Simulation summary

Formula  Space group  Functional  Mean electron effective mass [electron masses]
AsBr5Cl6  P-1, No. 2  r²SCAN+rVV10  1.70
Ca2BiFeO6  C2/m, No. 12  r²SCAN+U  0.75
Li2NbCl6  Pnnm  r2SCAN  8.10
Cu2Cr2O7  Fdd2, No. 43  r²SCAN+U  2.80
Sr5FeMo4O15  P1, No. 1  r²SCAN+U  2.70
PbSn2I6  R-3m, No. 166  r²SCAN+rVV10  0.41
CrTiNbO6  P4_2nm, No. 102  r²SCAN+U  1.50
C22H14N8O14  P-1  r²SCAN+rVV10  11.00
Y(SeO3)F  P2_1/c, No. 14  r2SCAN  1.70
PuTiO3Cl  C2/m  r2SCAN  6.50
EuMgSi2O6  C2/c, No. 15  r2SCAN  0.43
RbGd2Ag3Te5  Cmcm  r²SCAN+rVV10  0.94